Simulation summary

amorphous SiO<sub>2</sub> slab bearing 4.1 OH per square nanometer of surface, band of the Si-O stretch of OH bonded to Si (the lower in wavenumber of 2 such; 2 modes per cell) at the reacting site after the step O-H* + Si(nPr)(OMe)3 → O-Si(OMe)3* + C3H8, cell area 1.5 nm² / PBEsol (remark: one small patch, and a learned potential made the glass; the product may have lower forms) / average length of the bonds undergoing the stretching vibration 1.634 Å
bare Ru(0001), band of the symmetric Si-C stretch of CH3 bonded to Ru and Si (one mode per cell) at the reacting site after the step SiHMe3 → SiMe3* + H*, 1.0 nm² cell / r2SCAN+rVV10 (remark: the product may have lower forms) / average length of the bonds undergoing the stretching vibration 1.924 Å / longitudinal interatomic force constant (Cartesian IFC) of the bond 9.3 eV/Å²
amorphous InGaZnO<sub>4</sub> slab bearing 6.9 OH per square nanometer of surface, band of the O-H stretch of hydrogen-bonded OH bonded to Ga and In (one mode per cell) at the reacting site before the step O-H* + O-MoO2Cl* → (O)2MoO2* + HCl (earlier: MoO2Cl2 binds at O-H and loses Cl as HCl), cell area 1.2 nm² / r2SCAN+rVV10 (remark: one small patch, and a learned potential made the glass) / average length of the bonds undergoing the stretching vibration 0.983 Å / longitudinal interatomic force constant (Cartesian IFC) of the bond 39.7 eV/Å² / d<sub>HB</sub>(H···O) 1.75 Å
bare GaN(10-10), band of the symmetric C-H stretch of CH3 bonded to Si (the lower in wavenumber of 2 such; one mode per cell) at the reacting site after the step SiMe3(NMe2) → SiMe3* + NMe2*, cell area 1.0 nm² / PBEsol (remark: the product may have lower forms) / average length of the bonds undergoing the stretching vibration 1.110 Å
Si(100)-(2×1)-H phase with all dimers doubly occupied as H–Si–Si–H, band of the C-C stretch of CH2 bonded to C and Si (mixed with the rock of CH3 bonded to C; C-C stretch of CH3 bonded to C; one mode per cell) at the reacting site after the step Si-H* + Si(nPr)(OMe)3 → Si-Si(nPr)(OMe)2* + MeOH, cell area 1.2 nm² / r2SCAN+rVV10 (remark: the product may have lower forms) / average length of the bonds undergoing the stretching vibration 1.529 Å / longitudinal interatomic force constant (Cartesian IFC) of the bond 17.3 eV/Å² / assigned motion's contribution to the vibrational band 31 %
hydroxylated m-HfO<sub>2</sub>(001) with 7.6 bridging OH/nm², band of the Hf-O stretch of O bonded to two Hf (mixed with the antisymmetric Hf-O stretch of O bonded to three Hf; skeletal bend at Hf bonded to Cl and four O; one mode per cell) at the reacting site after the step O-H* + (O)2HfCl2* → (O)3HfCl* + HCl (earlier: HfCl4 binds at O-H and loses Cl as HCl, then the grafted group loses Cl as HCl to another O-H; one surface proton had also moved), cell area 1.1 nm² / rev-vdW-DF2 (remark: the product may have lower forms) / average length of the bonds undergoing the stretching vibration 2.003 Å
uncovered (111) face of iridium, band of the antisymmetric C-H stretch of CH3 bonded to Ir (2 modes per cell) at the reacting site before the step Me* → CH2* + H* (earlier: Me is adsorbed alone), cell area 1.0 nm² / PBEsol / average length of the bonds undergoing the stretching vibration 1.102 Å
uncovered (111) face of aluminum, band of the C-C stretch of CH bonded to two C (the 2nd highest in wavenumber of 4 such; 2 modes per cell) at the reacting site after the step RuCp2 → Ru(C5H5)* + C5H5*, cell area 1.1 nm² / PBEsol (remark: the product may have lower forms) / average length of the bonds undergoing the stretching vibration 1.420 Å
uncovered (110) face of molybdenum, band of the symmetric Si-C stretch of CH3 bonded to Mo and Si (one mode per cell) at the reacting site after the step SiHMe3 → SiMe3* + H*, cell area 1.1 nm² / PBEsol (remark: the product may have lower forms) / average length of the bonds undergoing the stretching vibration 1.920 Å
uncovered (111) face of rhodium, band of the antisymmetric Rh-C stretch of C bonded to O and three Rh (mixed with the skeletal bend at C bonded to O and three Rh; one mode per cell) at the reacting site after the step Ni(CO)4 → Ni(CO)3* + CO*, cell area 1.0 nm² / r2SCAN+rVV10 (remark: the product may have lower forms) / average length of the bonds undergoing the stretching vibration 2.058 Å / longitudinal interatomic force constant (Cartesian IFC) of the bond 3.1 eV/Å² / assigned motion's contribution to the vibrational band 60 %
α-Al<sub>2</sub>O<sub>3</sub>(0001) (hydroxylated, bridging OH: 15.3 nm⁻²), band of the symmetric Ru-C stretch of CH bonded to two C and Ru (one mode per cell) at the reacting site after the step O-H* + RuCp2 → O-Ru(C5H5)* + CpH, cell area 1.4 nm² / r2SCAN+rVV10 (remark: the product may have lower forms) / average length of the bonds undergoing the stretching vibration 2.110 Å / longitudinal interatomic force constant (Cartesian IFC) of the bond 8.7 eV/Å²
clean β-Ga<sub>2</sub>O<sub>3</sub>(010) surface, band of the symmetric C-H stretch of CH3 bonded to N (2 modes per cell) at the reacting site after the step SiMe3(NMe2) → SiMe3* + NMe2*, cell area 1.4 nm² / PBEsol (remark: the product may have lower forms) / average length of the bonds undergoing the stretching vibration 1.106 Å
amorphous Si<sub>3</sub>N<sub>4</sub> surface terminated with 4.3 NH<sub>2</sub> and 4.3 NH groups per nm², band of the Si-N stretch of NH2 bonded to Si (mixed with the motion of the slab's own bonds; the higher in wavenumber of 2 such; 4 modes per cell) at the reacting site before the step N-H* + SiMe3(NMe2) → N-SiMe3* + HNMe2, cell area 1.2 nm² / PBEsol (remark: one small patch, and a learned potential made the glass) / average length of the bonds undergoing the stretching vibration 1.737 Å